Compound  System  Theory  Remark  C 1s XPS binding energy referred to the vacuum level of the surface before adsorption and calibrated to a single measured peak [eV]
SiO₂ (amorphous, Si-CH₃ coverage 4.1 nm⁻²)  surface C atom (bonded to 3 H, and to C of the adsorbate; 1.2 Å below the adsorbate-free surface's top heavy atom) beside reacted tBuCOOH (turned into C6H13O2 (with CH3 from the slab, on Si)), coverage 0.69 × 10¹⁴ cm⁻²  HSE06 ΔSCF on r2SCAN+rVV10 geometries  its lab check passed, but had no case like this; one small patch, and a learned potential made the glass; other products may be lower  289.40